## NiIr2 [Immm], (011) surface, non-spin-polarized
DFT (r2SCAN) results
surface energy: 2.76 J m-2

## LaLuO3 [R-3], (01-12) surface
DFT (r2SCAN) results
surface energy: 1.01 J m-2

## V2O5 [P4mm], (102) surface
DFT (r2SCAN) results
surface energy: 0.24 J m-2

## L12 Fe3Al, (110) surface
DFT (r2SCAN) results
surface energy: 2.44 J m-2

## Ta4AlC3 [P63/mmc], (10-10) surface
DFT (r2SCAN) results
surface energy: 2.17 J m-2

## Li2BaMgTe3 [C2/m], (001) surface
DFT (r2SCAN) results
surface energy: 0.34 J m-2

## Sn2SeS [R3m], (10-17) surface
r2SCAN+rVV10 results
surface energy: 0.35 J m-2

## ScTaGe [P4/nmm], (001) surface
DFT (r2SCAN) results
surface energy: 1.12 J m-2

## NaZr2N3 [C2/m], (131) surface
DFT (r2SCAN) results
surface energy: 1.08 J m-2

## MgZrO3 [R3c], (11-26) surface
DFT (r2SCAN) results
surface energy: 1.78 J m-2

## B8 BaO, (10-10) surface
r2SCAN+rVV10 results
surface energy: 0.86 J m-2

## Y7Pd3 [P6_3mc], (20-21) surface
DFT (r2SCAN) results
surface energy: 1.10 J m-2

## Zr6Ni7Sn6 [C222], (010) surface
DFT (r2SCAN) results
surface energy: 1.86 J m-2

## Ca15PbHfO3(SeO3)15 [P1], (100) surface
DFT-PBEsol results
surface energy: 0.19 J m-2

## Cs2CaSiO4 [Pca2_1], (110) surface
DFT (r2SCAN) results
surface energy: 1.10 J m-2

## Cu4Si4As4SeS3 [Cm], (001) surface
DFT (r2SCAN) results
surface energy: 0.37 J m-2

## Zr2TaAlC2 [P63/mmc], (10-10) surface
DFT (r2SCAN) results
surface energy: 1.87 J m-2

## Ga7AlAs8 [F-43m], (100) surface
r2SCAN+rVV10 results
surface energy: 1.11 J m-2

## Ba2PdH4 [I4/mmm], (102) surface
r2SCAN+rVV10 results
surface energy: 0.61 J m-2

## Sr6Si2O9Te [Fm-3m], (331) surface
DFT (r2SCAN) results
remark: perhaps lowered by a distortion
surface energy: 0.96 J m-2

## Ti3Au3C2 [P6_3/mmc], (0001) surface
DFT (r2SCAN) results
surface energy: 0.89 J m-2

## CuSiB6 [Cmce], (130) surface
DFT (r2SCAN) results
surface energy: 2.18 J m-2

## ZrTaN2 [P6_3/mmc], (20-21) surface
DFT (r2SCAN) results
surface energy: 2.02 J m-2

## Pt2GaSi [P21/m], (001) surface
DFT (r2SCAN) results
surface energy: 1.43 J m-2

## Ba2RhHO2 [Immm], (001) surface
DFT (r2SCAN) results
surface energy: 0.54 J m-2

## Lu12Zr11PO41N [Cm], (101) surface
DFT (r2SCAN) results
remark: perhaps lowered by a distortion
surface energy: 1.30 J m-2

## Zr4Pt13Au3 [P-3m1], (0001) surface
DFT-PBEsol results
surface energy: 1.14 J m-2

## Sb4Te3 [R-3m], (0001) surface
r2SCAN+D4 results
surface energy: 0.14 J m-2

## LuSeI [Pmmn], (001) surface
DFT (r2SCAN) results
surface energy: 0.02 J m-2

## BaAlSi [P-6m2], (0001) surface
DFT (r2SCAN) results
surface energy: 0.86 J m-2

## Ti6Ru7Al [R-3], (13-41) surface
DFT (r2SCAN) results
surface energy: 3.03 J m-2

## Sr3MgCdSb2Te2 [P2/m], (10-2) surface
r2SCAN+rVV10 results
surface energy: 0.58 J m-2